First-principles data

## low-density amorphous InGaZnO4 (4.75 g/cm³), O atom (bonded to 2 In and 1 Ga; 3.16 Å from the defect) at an O vacancy holding two H (charge +2; as one H on metal and a hydroxyl; the missing O was bonded to 1 In, 1 Ga and 1 Zn; nearest metals Ga at 1.8 Å, In at 2.1 Å, Zn at 2.6 Å, Ga at 3.1 Å and Zn at 3.8 Å)
DFT-r2SCAN results
remark: not checked against measurements; a learned potential made the glass; without the cell's charged background, about 0.2 eV higher per unit of positive charge; with the core hole its sign may differ
initial-state O 1s binding-energy shift (relative to its element's mean in the defect-free film): -0.09 eV
initial-state O 1s binding-energy shift (relative to the same atom without the defect): 0.03 eV

## amorphous In-Ga-Zn-O (In:Ga:Zn = 1:1:2), O atom (bonded to 3 In and 1 Zn; 3.53 Å from the defect) at an O vacancy holding one H (charge +1; as H on metal; the missing O was bonded to 1 In, 1 Ga and 2 Zn; nearest metals Zn at 2.0 Å, Zn at 2.0 Å, In at 2.2 Å, Ga at 2.5 Å and Zn at 3.4 Å)
DFT-r2SCAN results
remark: not checked against measurements; a learned potential made the glass; without the cell's charged background, about 0.2 eV higher per unit of positive charge; with the core hole its sign may differ
initial-state O 1s binding-energy shift (relative to its element's mean in the defect-free film): 0.58 eV
initial-state O 1s binding-energy shift (relative to the same atom without the defect): 0.25 eV

## amorphous In-Ga-Zn-O (In:Ga:Zn = 1:4:1), O atom (neighbours Ga at 1.89 Å (which has 4 O), Ga at 1.98 Å (4 O), Ga at 1.98 Å (4 O), In at 2.57 Å (5 O); 2.51 Å from the defect) at an O vacancy (charge +2; the missing O was bonded to 2 In and 1 Ga; nearest metals Ga at 2.2 Å, In at 2.5 Å, In at 2.6 Å, Ga at 3.1 Å and In at 3.4 Å)
DFT-r2SCAN results
remark: not checked against measurements; a learned potential made the glass; without the cell's charged background, about 0.2 eV higher per unit of positive charge; with the core hole its sign may differ
initial-state O 1s binding-energy shift (relative to its element's mean in the defect-free film): 1.39 eV
initial-state O 1s binding-energy shift (relative to the same atom without the defect): 0.86 eV

## amorphous In-Ga-Zn-O (In:Ga:Zn = 10:1:1), O atom (bonded to 4 In; 2.99 Å from the defect) at an O vacancy holding one H (charge -1; as H on metal; the missing O was bonded to 3 In; nearest metals In at 2.1 Å, In at 2.2 Å, In at 2.4 Å, Ga at 2.9 Å and In at 3.5 Å)
DFT-r2SCAN results
remark: not checked against measurements; a learned potential made the glass; it may ionize in a larger cell; metals trap two of the electrons, and in HSE06 such forms are almost never as stable as charge +1; includes a lasting rearrangement of the glass; without the cell's charged background, about 0.2 eV higher per unit of positive charge; with the core hole its sign may differ
initial-state O 1s binding-energy shift (relative to its element's mean in the defect-free film): 0.23 eV
initial-state O 1s binding-energy shift (relative to the same atom without the defect): 0.10 eV

## amorphous In-Ga-Zn-O (In:Ga:Zn = 2:1:1), O atom (bonded to 1 In and 2 Ga; 3.19 Å from the defect) at interstitial H (charge -1; as H on metal; nearest metals Zn at 1.7 Å, Zn at 1.8 Å, In at 2.1 Å, In at 3.1 Å and In at 3.3 Å)
DFT-r2SCAN results
remark: not checked against measurements; a learned potential made the glass; usually not the lowest form at this charge; without the cell's charged background, about 0.2 eV higher per unit of positive charge; with the core hole its sign may differ
initial-state O 1s binding-energy shift (relative to its element's mean in the defect-free film): -0.06 eV
initial-state O 1s binding-energy shift (relative to the same atom without the defect): 0.10 eV

## amorphous In-Zn-O with In:Zn = 1:1, O atom (bonded to 1 In and 3 Zn; 3.03 Å from the defect) at an O vacancy (charge 0; the missing O was bonded to 1 In and 3 Zn; nearest metals In at 1.5 Å, Zn at 1.7 Å, Zn at 2.4 Å, Zn at 2.4 Å and In at 3.4 Å)
DFT-r2SCAN results
remark: not checked against measurements; a learned potential made the glass; with the core hole its sign may differ
initial-state O 1s binding-energy shift (relative to its element's mean in the defect-free film): 0.24 eV
initial-state O 1s binding-energy shift (relative to the same atom without the defect): 0.19 eV

## amorphous In-Ga-Zn oxide (In:Ga:Zn = 2:1:3), O atom (bonded to 1 Ga and 2 Zn; 2.32 Å from the defect) at interstitial H (charge -1; as H on metal; nearest metals In at 1.7 Å, Ga at 2.6 Å, Zn at 2.7 Å, Ga at 2.8 Å and Zn at 3.1 Å)
DFT-r2SCAN results
remark: not checked against measurements; a learned potential made the glass; usually not the lowest form at this charge; includes a lasting rearrangement of the glass; without the cell's charged background, about 0.2 eV higher per unit of positive charge; with the core hole its sign may differ
initial-state O 1s binding-energy shift (relative to its element's mean in the defect-free film): -0.13 eV
initial-state O 1s binding-energy shift (relative to the same atom without the defect): -0.31 eV

## amorphous In-Ga-Zn-O (In:Ga:Zn = 4:1:1), O atom (bonded to 3 In; to 3 In and 1 Ga without the defect; 2.81 Å from the defect) at an O vacancy (charge +2; the missing O was bonded to 2 In and 2 Ga; nearest metals Ga at 2.2 Å, In at 2.3 Å, In at 2.5 Å, Ga at 2.8 Å and Zn at 3.3 Å)
DFT-r2SCAN results
remark: not checked against measurements; a learned potential made the glass; includes a lasting rearrangement of the glass; without the cell's charged background, about 0.2 eV higher per unit of positive charge; with the core hole its sign may differ
initial-state O 1s binding-energy shift (relative to its element's mean in the defect-free film): -0.14 eV
initial-state O 1s binding-energy shift (relative to the same atom without the defect): -0.47 eV